DFT results

[ωB97M-V//ωB97X-D3(BJ)] gas-phase dissociative ionization e⁻ + La(OMe)3 → La(OMe)2 + OCH3⁺ (rearranged) + 2 e⁻ (remark: not checked against measurements): thermochemical threshold at 0 K = 11.84 eV